Simulation summary

Compound & Space group & Case & Functional & Remark & Result \\
\hline
Cs4Cu5F24HfIn2 & P-1 & - & r²SCAN+U & - & net spin moment 0.0 μB/atom \\
PbS2Ta & P6_3/mmc & - & r²SCAN+rVV10 & - & net spin moment 0.0 μB/atom \\
CP2Sr2Y2 & I4/mmm & - & DFT (r2SCAN) & - & net spin moment 0.0 μB/atom \\
MnO7RuS & P-1 & - & HSE06+D3 & - & theoretical E_gap 0.8 eV \\
AlCs2F6Li & Fm-3m & - & hybrid DFT (HSE06) & - & theoretical direct band gap 9.40 eV \\
InAl2TiO6 & Pna21 & - & r²SCAN+U & - & theoretical density 4.84 g cm⁻³; decomposition energy (negative if stable) 75 meV per atom \\
epsilon-FeHO2 & - & - & r²SCAN+U & - & maximum altermagnetic spin splitting 0.42 eV; mean altermagnetic spin-splitting energy ⟨ΔE⟩ 0.085 eV; altermagnetic (AM) stabilisation energy ΔE = min(E_non-AM) − min(E_AM) 37.7 meV per magnetic atom \\
Au3MoP2 & Pccm & - & r²SCAN+rVV10 & - & enthalpy of formation 0.0 eV atom⁻¹ \\
BeNi3O4 & R3m & - & hybrid DFT (HSE06) & - & theoretical direct band gap 3.39 eV; theoretical density 5.87 g cm⁻³; decomposition energy (negative if stable) 141 meV per atom \\
RhVOF4 & P-1 & - & r²SCAN+U & - & volume per atom 13 Å3/atom \\
Co9Lu4MnSi2Zr2 & P-3m1 & - & DFT (r2SCAN) & - & net spin moment 0.5 μB/atom \\
Fe3LaO7Sr & P2_1 & - & r²SCAN+U & - & shear modulus of elasticity 36 GPa; E 97 GPa \\
C2SbTh2 & C2/c & - & DFT (r2SCAN) & - & net spin moment 0.0 μB/atom \\
PtIrBr7 & Pnma & - & r²SCAN+rVV10 & - & net spin moment 0.0 μB/atom \\
Ca2CuFeO3S & P4/nmm & - & DFT (r2SCAN) & - & K_0 109 GPa \\
AlMn3NbZr & P6_3mc & - & DFT (r2SCAN) & - & maximum local magnetic moment 3.13 Bohr magnetons; saturation magnetisation μ_0M_s 0.00 T; unsigned degree of spin polarisation at E_F 0.00 %; energy of the lowest non-ferromagnetic order relative to the ferromagnetic state -135 meV per magnetic atom \\
AgNO5V & P2_1/m & - & HSE06+D3 & the magnetic order is undecided & maximum local magnetic moment 0.71 Bohr magnetons; saturation magnetisation μ_0M_s 0.11 T; energy of the lowest non-ferromagnetic order relative to the ferromagnetic state 0.0 meV per magnetic atom \\
AlCuInTe4 & C222_1 & - & r²SCAN+rVV10 & - & volume per atom 32 Å3/atom \\
CoNi7 & Fm-3m & - & DFT (r2SCAN) & - & shear modulus of elasticity 109 GPa; E 280 GPa \\
O4Sc3 & Fd-3m & - & DFT (r2SCAN) & the magnetic order is undecided & maximum local magnetic moment 0.09 Bohr magnetons; saturation magnetisation μ_0M_s 0.06 T; unsigned degree of spin polarisation at E_F 24 %; energy of the lowest non-ferromagnetic order relative to the ferromagnetic state 2 meV per magnetic atom \\
Co2MgO3 & P-3m1 & - & r²SCAN+U & - & net spin moment 0.0 μB/atom \\
AuCoO2 & R-3m & - & DFT (r2SCAN) & - & K_0 214 GPa \\
(001)-oriented FeMn surface & Pmmn & - & DFT (r2SCAN) & - & γ_surf 2.3 J m-2 \\
BaBiSbSe2 & P2_1/m & spin-restricted & DFT (r2SCAN) & - & theoretical density 6.20 g cm⁻³; E_coh per atom 3.47 eV atom⁻¹; electronic DOS g(E_F) 0.023 per eV per atom \\
BBeH5 & I-4 & - & DFT (r2SCAN) & - & volume per atom 10 Å3/atom \\
PaSb & R-3m & - & r²SCAN+rVV10 & - & net spin moment 0.0 μB/atom \\
AgCF2O2 & P2_1/c & - & hybrid DFT (HSE06) & - & theoretical direct band gap 2.79 eV \\
HfNbNi2 & P4/nmm & - & DFT (r2SCAN) & - & enthalpy of formation -0.2 eV atom⁻¹ \\
InO8V3 & C2/c & - & r²SCAN+U & - & shear modulus of elasticity 51 GPa; E 130 GPa \\
Cu4O4SSe & P4/n & - & r²SCAN+rVV10 & - & theoretical direct band gap 2.20 eV \\
BiMnO3 & C2/c & start: HSE06 & DFT (HSE06) & - & HSE06 starting-point band gap for G0W0 0.87 eV \\
Au2InSe5Y & P-1 & - & r²SCAN+rVV10 & - & theoretical density 6.74 g cm⁻³; decomposition energy (negative if stable) 42 meV per atom; E_coh per atom 3.92 eV atom⁻¹ \\